First-principles data

LAK on r2SCAN geometries predicts that a Ga atom (bonded to 4 O at 1.83 to 1.88 Å) (the lower in coupling of 2 such) in In-Ga-O in the amorphous phase (In:Ga at. ratio 1:2) (melt-quench model no. 3, without defects) (remark: such values missed their lab check; a learned potential made the glass) has a C_Q(⁷¹Ga) of -10.9 MHz.
ωB97M-V/SMD//B3LYP-D4 gives the transformation of H2O plus Al(OH)2(NH2)(H2O) into NH3 plus Al(OH)3(H2O) under aqueous conditions (undissociated species, c = 1 mol/L, pure H2O as implicit solvent only) (remark: checked against only a few measurements) a G(products) − G(reactants) at 25 °C of 25.0 kJ/mol and an Eel(products) − Eel(reactants) of 41.6 kJ/mol.
binary-encounter-Bethe (BEB) theory on Hartree-Fock orbitals with an ωB97M-V threshold predicts that gaseous TeO2Cl2 (name: dichlorodioxotellurium) (remark: this method missed its lab check) has a maximum of the total ionization cross section σ_ion(E) for electron collisions of 11.3 Å².
r2SCAN on HSE06 geometries gives a N monovacancy paired with Ga substituting for Al in wurtzite aluminium nitride (P63mc, No. 186) (charge 0, spin 1/2, about C1 symmetry, nucleus: N with 4 Al at 1.87 to 1.89 Å, 4.44 Å from the atom with the most spin) an e²Qq/h (¹⁴N) of 0.17 MHz and a Voronoi spin population of the atom of 0.042 electrons.